1. Pd3Cd2Se2 [R-3m]: r2SCAN+rVV10 volume 19.3 Å³ per atom
2. CaIr2P2 [P3221]: r2SCAN+rVV10 density 9.14 g/cm³, energy above competing phases -18 meV/atom, cohesive energy 5.90 eV/atom
3. VCrH3 [P4/nmm]: r²SCAN magnetic moment 0.00 μB per atom
4. NaZn2As2 [I4/mmm]: rev-vdW-DF2 formation energy -0.24 eV per atom
5. MgZr2S3 [P-3m1]: r²SCAN magnetic moment 0.00 μB per atom
6. 3R-AgInO2: r2SCAN+rVV10 with independent particles and HSE06's gap, where absorption reaches 1 per μm (remark: by direct transitions alone, 1.94 eV above the indirect gap) photon energy at which absorption reaches 1 per μm 3.59 eV
7. SiS4 [I-42d]: r²SCAN density 1.91 g/cm³, energy above competing phases 145 meV/atom, cohesive energy 3.61 eV/atom
8. YNi2SiP [I4mm]: phonons alone in r2SCAN, at 300 K mean free path of electrons at 300 K in r2SCAN 10.6 nm
9. ordered In0.5Al0.5Sb [P3m1]: HSE06 computed band gap 1.12 eV
10. Hg2Mo2O7 [P-1]: HSE06 computed least direct gap 3.29 eV
11. KLiWO4 [Cc]: HSE06 computed least direct gap 6.53 eV
12. CsMgCl3 [P63/mmc]: r2SCAN+rVV10 density 3.19 g/cm³, energy above competing phases -26 meV/atom, cohesive energy 3.66 eV/atom; vs experiment: density = 3.07 g/cm³ (hexagonal, CsNiCl3 type, single crystal, directly measured density)